Computed values

The (201) surface of Nb2VC2 (space group C2/m) was studied in r²SCAN, where its E$_{vac}$ − E$_{F}$ equals 3.4 eV.